Calculated properties

r2SCAN-D4//ωB97X-D3(BJ) run on the reactant complex of the gas-phase oxidative addition PtCl2(CO) + NH3 → PtH(NH2)Cl2(CO), singlet (remark: not checked against measurements) finished: enthalpy minus the summed enthalpies of the isolated reactants, all at 298 K = -193.9 kJ mol⁻¹
PW6B95-D3(BJ)//ωB97X-D3(BJ) run on the product complex of the gas-phase protolysis Co(CH2CHCH2)(CO)3 + CH3OH → Co(CH3O)(CO)3 + CH3CHCH2, singlet (remark: not checked against measurements) finished: enthalpy minus the summed enthalpies of the isolated reactants, all at 298 K = 19.7 kJ mol⁻¹